Computed values

formula  case  theory  remark  result
gaseous TeMe(NHtBu)  name: (tert-butylamido)(methyl)tellurium  G0W0@ωB97X-D3(BJ)//ωB97X-D3(BJ)  not checked against measurements  binding energy of the occupied level numbered 8 from the HOMO, degenerate sets counted once 13.2 eV; binding energy of the occupied level numbered 9 from the HOMO, degenerate sets counted once 14.0 eV; binding energy of the occupied level numbered 10 from the HOMO, degenerate sets counted once 14.4 eV; binding energy of the occupied level numbered 11 from the HOMO, degenerate sets counted once 15.2 eV; binding energy of the occupied level numbered 12 from the HOMO, degenerate sets counted once 16.0 eV; binding energy of the occupied level numbered 13 from the HOMO, degenerate sets counted once 18.0 eV
gaseous InBr3(NCMe)  name: (acetonitrile)tribromoindium  G0W0@ωB97X-D3(BJ)//ωB97X-D3(BJ)  not checked against measurements  binding energy of the occupied level numbered 8 from the HOMO, degenerate sets counted once 17.6 eV; binding energy of the occupied level numbered 9 from the HOMO, degenerate sets counted once 19.1 eV; binding energy of the occupied level numbered 10 from the HOMO, degenerate sets counted once 22.9 eV; binding energy of the occupied level numbered 11 from the HOMO, degenerate sets counted once 23.4 eV; binding energy of the occupied level numbered 12 from the HOMO, degenerate sets counted once 25.2 eV; binding energy of the occupied level numbered 13 from the HOMO, degenerate sets counted once 25.3 eV
gaseous InMe2(vinyl)  name: dimethyl(vinyl)indium  G0W0@ωB97X-D3(BJ)//ωB97X-D3(BJ)  not checked against measurements  binding energy of the occupied level numbered 8 from the HOMO, degenerate sets counted once 21.5 eV; binding energy of the occupied level numbered 9 from the HOMO, degenerate sets counted once 23.5 eV; binding energy of the occupied level numbered 10 from the HOMO, degenerate sets counted once 23.8 eV; binding energy of the occupied level numbered 11 from the HOMO, degenerate sets counted once 24.0 eV; binding energy of the occupied level numbered 12 from the HOMO, degenerate sets counted once 24.1 eV
gaseous Zn(EtCp)2  name: bis(ethylcyclopentadienyl)zinc  G0W0@ωB97X-D3(BJ)//ωB97X-D3(BJ)  not checked against measurements  binding energy of the occupied level numbered 8 from the HOMO, degenerate sets counted once 13.1 eV; binding energy of the occupied level numbered 9 from the HOMO, degenerate sets counted once 13.5 eV; binding energy of the occupied level numbered 10 from the HOMO, degenerate sets counted once 13.6 eV; binding energy of the occupied level numbered 11 from the HOMO, degenerate sets counted once 13.9 eV; binding energy of the occupied level numbered 12 from the HOMO, degenerate sets counted once 14.3 eV; binding energy of the occupied level numbered 13 from the HOMO, degenerate sets counted once 14.5 eV
gaseous InMe2(SMe)  name: (methanethiolato)dimethylindium  G0W0@ωB97X-D3(BJ)//ωB97X-D3(BJ)  not checked against measurements  binding energy of the occupied level numbered 8 from the HOMO, degenerate sets counted once 19.5 eV; binding energy of the occupied level numbered 9 from the HOMO, degenerate sets counted once 21.7 eV; binding energy of the occupied level numbered 10 from the HOMO, degenerate sets counted once 23.7 eV; binding energy of the occupied level numbered 11 from the HOMO, degenerate sets counted once 24.1 eV; binding energy of the occupied level numbered 12 from the HOMO, degenerate sets counted once 24.1 eV; binding energy of the occupied level numbered 13 from the HOMO, degenerate sets counted once 24.2 eV
gaseous SnBrI3  name: bromotriiodotin  G0W0@ωB97X-D3(BJ)//ωB97X-D3(BJ)  not checked against measurements  binding energy of the occupied level numbered 8 from the HOMO, degenerate sets counted once 22.1 eV; binding energy of the occupied level numbered 9 from the HOMO, degenerate sets counted once 24.3 eV
gaseous AlMe3(AsH3)  name: (arsine)trimethylaluminium  G0W0@ωB97X-D3(BJ)//ωB97X-D3(BJ)  not checked against measurements  binding energy of the occupied level numbered 8 from the HOMO, degenerate sets counted once 21.2 eV; binding energy of the occupied level numbered 9 from the HOMO, degenerate sets counted once 21.4 eV; binding energy of the occupied level numbered 10 from the HOMO, degenerate sets counted once 21.8 eV
gaseous SnFI3  name: fluorotriiodotin  G0W0@ωB97X-D3(BJ)//ωB97X-D3(BJ)  not checked against measurements  binding energy of the occupied level numbered 8 from the HOMO, degenerate sets counted once 21.7 eV; binding energy of the occupied level numbered 9 from the HOMO, degenerate sets counted once 22.4 eV; binding energy of the occupied level numbered 10 from the HOMO, degenerate sets counted once 35.3 eV
gaseous SnMe3(OCH2CF3)  name: trimethyl(2,2,2-trifluoroethoxo)tin  G0W0@ωB97X-D3(BJ)//ωB97X-D3(BJ)  not checked against measurements  binding energy of the occupied level numbered 8 from the HOMO, degenerate sets counted once 14.8 eV; binding energy of the occupied level numbered 9 from the HOMO, degenerate sets counted once 15.0 eV; binding energy of the occupied level numbered 10 from the HOMO, degenerate sets counted once 15.1 eV; binding energy of the occupied level numbered 11 from the HOMO, degenerate sets counted once 15.4 eV; binding energy of the occupied level numbered 12 from the HOMO, degenerate sets counted once 15.9 eV; binding energy of the occupied level numbered 13 from the HOMO, degenerate sets counted once 16.6 eV
gaseous In(NCO)  name: (isocyanato)indium  G0W0@ωB97X-D3(BJ)//ωB97X-D3(BJ)  not checked against measurements  binding energy of the occupied level numbered 8 from the HOMO, degenerate sets counted once 27.5 eV; binding energy of the occupied level numbered 9 from the HOMO, degenerate sets counted once 32.7 eV
gaseous ZnHEt  name: ethylhydridozinc  G0W0@ωB97X-D3(BJ)//ωB97X-D3(BJ)  not checked against measurements  binding energy of the occupied level numbered 8 from the HOMO, degenerate sets counted once 16.9 eV; binding energy of the occupied level numbered 9 from the HOMO, degenerate sets counted once 20.0 eV; binding energy of the occupied level numbered 10 from the HOMO, degenerate sets counted once 23.8 eV
gaseous Sb(OMe)3  name: trimethoxoantimony  G0W0@ωB97X-D3(BJ)//ωB97X-D3(BJ)  not checked against measurements  binding energy of the occupied level numbered 8 from the HOMO, degenerate sets counted once 14.8 eV; binding energy of the occupied level numbered 9 from the HOMO, degenerate sets counted once 15.0 eV; binding energy of the occupied level numbered 10 from the HOMO, degenerate sets counted once 15.2 eV; binding energy of the occupied level numbered 11 from the HOMO, degenerate sets counted once 15.4 eV; binding energy of the occupied level numbered 12 from the HOMO, degenerate sets counted once 15.8 eV; binding energy of the occupied level numbered 13 from the HOMO, degenerate sets counted once 16.0 eV